DFT results

Task: estimate the LAK result for ordered Mg₀.₆Cd₀.₄S in R3m, No. 160.
Answer: calculated smallest direct gap 2.661 eV

Q: What does DFT-PBEsol give for KBiSTe in R3m, No. 160?
A: The bulk modulus is 33 GPa.

Task: estimate the DFT-PBEsol result for HfZrB (hafnium zirconium boride) in P2/m, No. 10 (+1.6% equibiaxial strain in (001)).
Answer: density of states within about 0.4 eV of the Fermi level 0.615 states/eV per atom, energy relative to the unstrained cell 7.604 meV/atom and mean in-plane stress, positive in tension 4.819 GPa

Q: What does DFT-HSE06 give for the Li-Mg-Sn compound Li₂MgSn in F-43m, No. 216 (remark: doubtful: the gap is so narrow that the bands may be crossed or inverted)?
A: The calculated band gap is 0.1 eV.

When unstrained NiSi2 (Fm-3m) is measured, the density is 4.83 g/cm³.
Q: What does DFT-r2SCAN give for CaF2-type nickel disilicide (+1.5% equibiaxial strain in (001))?
A: The density is 4.850 g/cm³, the mean distance to the nearest neighbour is 2.338 Å, the shortest distance from Ni to its first shell of neighbours is 2.338 Å, the longest distance from Ni to its first shell of neighbours is 2.338 Å and the strain normal to the (001) plane is -2.126 %.

Task: estimate the DFT (LDA) result for C23H6F10O2S2 in P-1 (at 1 GPa) (remark: doubtful).
Answer: hole mass (harmonic mean over directions) 2.397 m_e

Task: estimate the DFT-PBEsol result for HgSnSe in P3m1 (remark: doubtful).
Answer: lattice constant a 4.140 Å

Q: What does DFT-r2SCAN give for the Mo-Co-Pt-Ni compound MoCo₃Pt₂Ni₂ in P-4m2, No. 115 (at 4 GPa)?
A: The volume is 12 Å³/atom.

Task: estimate the DFT-r2SCAN result for SrCaNb2O6 in Pmn21 (+0.75% uniaxial strain along [010]).
Answer: volume 13 Å³/atom

In the lab, URh2Ge2 (phase not stated) shows a band gap of 0 eV (a metal, no gap).
Q: What does DFT-HSE06 give for URh₂Ge₂ (uranium rhodium germanide) in Fmmm, No. 69?
A: The calculated band gap is 0.0 eV.

Q: What does PBEsol+DMFT give for Ti5Fe4Au in P4/mmm?
A: The largest lasting moment of a d shell in the paramagnet is 0.162 μB, the largest instantaneous moment of a d shell is 1.691 μB and the mass enhancement of the quasiparticles is 1.249.

Q: What does SevenNet-0 (machine-learned potential) give for LiTaTe₂ (lithium tantalum telluride) in P6₃/mmc, No. 194?
A: The energy of formation is -0.5 eV/atom.